Calculated properties

5-layer stack of MoS2 in AbA BcB CaC AbA BaB stacking, sites labeled bottom to top, uppercase for anions and lowercase for cations / LDA (remark: not checked against measurements; the LDA lacks long-range dispersion) / binding energy per interface between layers: 12.67 meV/Å^2
5-layer stack of BN in Ab Ba Ab Ba Ab stacking, sites labeled bottom to top, uppercase for anions and lowercase for cations / LDA (remark: not checked against measurements; the LDA lacks long-range dispersion) / binding energy per interface between layers: 10.05 meV/Å^2